First-principles data

compound  case  theory  remark  defect charge q stable over the whole Si$_{0.5}$Ge$_{0.5}$ bandgap [e]
O vacancy near the interface of SiO$_{2}$ on Si$_{0.5}$Ge$_{0.5}$(001) at the in-plane lattice constant of Si  5.6 Å from interface 2 in a-SiO$_{2}$, coordinated by 2 Si  HSE06  one site in one model; shallow levels aren't counted  0.00
Si dangling bond (backed by two Si and one Ge) with added F near the interface of HfO2/SiO2 on Si0.5Ge0.5(001) strained to Si  0.6 Å below interface 1 on the Si$_{0.5}$Ge$_{0.5}$ side, top SiO$_{2}$/Si$_{0.5}$Ge$_{0.5}$(001) interface  HISS  one site in one model; shallow levels aren't counted; a lower structure may be missing  0.00